Simulation summary

attack by H2O2, with retention of its O–O bond, that ruptures the Ge–O bond of a Ge(OH)F2-OGe(OH)3 cluster representing GeO2 in aqueous medium, 3 further explicit waters, etchant at 1 mol/L, associative path
functional: LC-ωPBE-D3(BJ)/SMD//B3LYP-D4
remark: this method missed its lab check; the change with temperature is unreliable
log10 of the reaction rate per bond in 1/s from the Eyring equation at 80 °C with 1 M etchant: 5.6

HF2⁻-induced Si-Si cleavage of Si(OSiH3)(SiH3)2-SiH3 in water (a cluster model of the Si side of the Si/native oxide interface), 3 further explicit waters, etchant at 1 mol/L, direct path with no adduct
functional: LC-ωPBE-D3(BJ)/SMD//B3LYP-D4
remark: this method missed its lab check; the change with temperature is unreliable; B3LYP-D4 and ωB97M-V disagree, so the saddle may be misplaced; a lower path may exist
log10 of the reaction rate per bond in 1/s from the Eyring equation at 80 °C with 1 M etchant: -6.5

OH⁻-induced splitting of the Si–Si linkage in Si(SiH3)2(OH)-SiH3 (a molecular model of silicon) in water with N(CH3)4⁺ present, 3 further explicit waters, etchant at 1 mol/L, its parts already together, associative path
functional: r²SCAN-D4/SMD//B3LYP-D4
remark: this method missed its lab check; the change with temperature is unreliable
log10(k_Eyring/s⁻¹) per bond at 80 °C with 1 mol/L pre-associated etchant: 4.6

the aqueous cleavage of the Si-N bond of Si(CH3)2(NH2)-NHSiH3 (a cluster model of SiCN) by F⁻, 3 further explicit waters, etchant at 1 mol/L, associative path
functional: PBE0-D3(BJ)/SMD//B3LYP-D4
remark: this method missed its lab check; the change with temperature is unreliable; ωB97M-V's Si-N barriers are far below those from measured etch rates
log10 of the reaction rate per bond in 1/s from the Eyring equation at 80 °C with 1 M etchant: -2.9

OH⁻-induced Si–N bond scission at the Si(OH)2-NH unit of the silicon nitride model ring Si(OH)2NH(SiH2NH)3 in water, 3 further explicit waters, etchant at 1 mol/L, associative path
functional: r²SCAN-D4/SMD//B3LYP-D4
remark: this method missed its lab check; the change with temperature is unreliable; ωB97M-V's Si-N barriers are far below those from measured etch rates
log10 of the reaction rate per bond in 1/s from the Eyring equation at 80 °C with 1 M etchant: 2.9

aqueous cleavage of the Hf-O bond of Hf(OH)3-OZr(OH)3 (a cluster model of doped or mixed HfO2) by H2O2 (keeping its O-O bond), 3 further explicit waters, etchant at 1 mol/L, a path on which the metal first binds the new group
functional: r²SCAN-D4/SMD//B3LYP-D4
remark: this method missed its lab check; the change with temperature is unreliable; the metal has fewer neighbors than in many solids, so may react far more easily than its film; the metal may hold too few waters; ωB97M-V's barriers on metals are below measured ones; forms with a further bridge, which can be much lower, were left out
log10 of the reaction rate per bond in 1/s from the Eyring equation at 80 °C with 1 M etchant: 4.9

hydrolytic Si–N scission by the acid H3O⁺(aq) in a Si(OH)3-NH2 cluster representing silicon nitride, no further explicit waters, etchant at 1 mol/L, associative path
functional: ωB97M-V/C-PCM//B3LYP-D4
remark: this method missed its lab check; the change with temperature is unreliable; with so few waters the separated reactants lie too high, so the etchant seems too reactive; ωB97M-V's Si-N barriers are far below those from measured etch rates
log10 of the reaction rate per bond in 1/s from the Eyring equation at 80 °C with 1 M etchant: 1.9
log10 of the reaction rate per bond in 1/s from the Eyring equation at 160 °C with 1 M etchant: 4.0

aqueous cleavage of the Si-H bond of Si(BH3⁻)(SiH3)(OH)-H (a cluster model of silicon with boron) by HF2⁻, 3 further explicit waters, etchant at 1 mol/L, direct path with no adduct
functional: LC-ωPBE-D3(BJ)/SMD//B3LYP-D4
remark: this method missed its lab check; the change with temperature is unreliable; continuum solvation is poor at so high a charge
log10 of the reaction rate per bond in 1/s from the Eyring equation at 80 °C with 1 M etchant: -3.6